| compound | symmetry | case | functional | remark | result |
|---|---|---|---|---|---|
| MgZnO2 | P-4m2 | (001) in-plane biaxial strain of +1% | rigid-ion Morse (force field) | - | volume 11.9 Å^3/atom |
| Ga2AlAsSe2S | Cm | - | PET-OMAD-S (machine-learned potential) | - | heat of formation -0.60 eV per atom |
| CaIrP | P-6m2 | - | OFR2 | - | calculated bandgap energy 0.00 eV |
| SrRu2GeAs | I4mm | (001) in-plane biaxial strain of +1% | SCAN | - | calculated bandgap energy 0.00 eV |
| Sc2Zn | Cmcm | - | GGA-PBEsol | - | heat of formation -0.25 eV per atom |
| MgZnSe2 | P-4m2 | pressure: 4 GPa | GGA-PBEsol | without LO-TO splitting | highest-frequency Γ mode without LO–TO splitting 331 1/cm |
| TaRhPb | F-43m | - | GGA-PBEsol | - | hole effective mass (harmonic mean over directions) 0.565 mₑ; G_VRH 59.83 GPa; polycrystalline Young's modulus (Hill) 160.6 GPa; C11 247.0 GPa; C12 130.1 GPa |
| Cs2AlCl5 | P4/mmm | - | GGA-PBEsol | - | bulk modulus K 13 GPa |
| Sr2ZnCdO2Te2 | Cm | - | GGA-PBEsol | - | volume 24.3 Å^3/atom |
| CSe2 | R-3c | - | HSE06+D3(BJ) | - | volume 28.4 Å^3/atom |
| LaYAuZn | P4mm | - | N12 | - | density of states within about 0.2 eV of the Fermi energy 0.884 states/eV per atom; ⟨v_F⟩ 2.968 10⁵ m/s; G_VRH 30.81 GPa; polycrystalline Young's modulus (Hill) 79.93 GPa; C11 95.52 GPa; C12 51.13 GPa |
| Ga2AlP3 | I-4m2 | pressure: 4.5 GPa | GGA-PBEsol | - | lowest optical phonon frequency at Γ (imaginary shown as negative) 88.57 1/cm; mean phonon thermal conductivity κ_ph at a temperature of 300 K 48.37 W m⁻¹ K⁻¹; basal-plane (⊥ c) lattice thermal conductivity at room temperature 51.87 W m⁻¹ K⁻¹; direction-averaged lattice contribution to the thermal conductivity at room temperature with every element isotopically pure 49.66 W m⁻¹ K⁻¹ |